When Li4BaN2 (I41/amd) is calculated with PBE+D3(BJ) (remark: doubtful: it includes the strain energy of another functional's geometry), the ΔHf is -0.51 eV atom⁻¹.
We ran SCAN on Ti2BaSrO6 (P4/mmm, No. 123) (remark: doubtful: it includes the strain energy of another functional's geometry) and found that its ΔHf is -3.50 eV atom⁻¹.
When NaZnP (P4/nmm) is calculated with GGA-PBE, the ΔHf is -0.44 eV atom⁻¹.
We ran MACE-MPA-0 (machine-learned potential) on Al5PtCo2Ru2 (P4mm, No. 99) and found that its ΔHf is -0.71 eV atom⁻¹.
When Zr5TaC4Si2 (P-3m1, No. 164) is calculated with GGA-PBE (remark: doubtful: it includes the strain energy of another functional's geometry), the ΔHf is -0.85 eV atom⁻¹.
We ran BLYP on SnNiMn5Ge (Amm2, No. 38) (remark: doubtful: it includes the strain energy of another functional's geometry) and found that its ΔHf is 0.20 eV atom⁻¹.
We ran revPBE on Ge2HfN4 (R3m, No. 160) (remark: doubtful: it includes the strain energy of another functional's geometry) and found that its ΔHf is -0.35 eV atom⁻¹.
We ran GGA-PBE on Ta4Cr2B (Fd-3m) and found that its ΔHf is -0.14 eV atom⁻¹.
When Zr3Hf2O10 (I4/mmm, No. 139) is calculated with PW91 (remark: doubtful: it includes the strain energy of another functional's geometry), the ΔHf is -3.49 eV atom⁻¹.
When WZr2C (P6_3/mmc, No. 194) is calculated with GGA-PBEsol, the ΔHf is -0.16 eV atom⁻¹.
We ran PBE+D3 on InAlAsP (Pm) (remark: doubtful: it includes the strain energy of another functional's geometry) and found that its ΔHf is -0.39 eV atom⁻¹.
We ran SevenNet-0 (machine-learned potential) on W2NbTa (P2/m, No. 10) and found that its ΔHf is -0.15 eV atom⁻¹.
We ran r²SCAN on Ge3BiGaTe6 (R3m, No. 160) (remark: doubtful: it includes the strain energy of another functional's geometry) and found that its ΔHf is -0.10 eV atom⁻¹.
We ran GGA-PBE on VZrCa2S6 (P-3m1, No. 164) and found that its ΔHf is -1.35 eV atom⁻¹.
We ran vdW-DF-cx on TaAgS3 (R3c, No. 161) and found that its ΔHf is -0.79 eV atom⁻¹.
When WCo2Cu (P3m1) is calculated with GGA-PBEsol, the ΔHf is 0.29 eV atom⁻¹.
When GeSnO3 (Amm2) is calculated with LAK (remark: doubtful: it includes the strain energy of another functional's geometry), the ΔHf is -1.47 eV atom⁻¹.
When Al5NP4 (R3m) is calculated with GGA-PBE, the ΔHf is -0.58 eV atom⁻¹.
We ran MS2 on PbGaTe (R-3m, No. 166) (remark: doubtful: it includes the strain energy of another functional's geometry) and found that its ΔHf is 0.01 eV atom⁻¹.
When PbSi3C2Ge2 (Pm, No. 6) is calculated with PET-OMat-S (machine-learned potential), the ΔHf is 0.27 eV atom⁻¹.
When Sn3STe2 (P-3m1, No. 164) is calculated with GGA-PBEsol (remark: doubtful: it includes the strain energy of another functional's geometry), the ΔHf is -0.31 eV atom⁻¹.
We ran GGA-PBE on Tb9V3RePd (Pm) and found that its ΔHf is 0.00 eV atom⁻¹.
When Hg3PAs (P-6m2, No. 187) is calculated with GGA-PBEsol, the ΔHf is 0.24 eV atom⁻¹.
We ran GGA-PBEsol on TlGaIn2Te6 (P-6m2, No. 187) and found that its ΔHf is 0.04 eV atom⁻¹.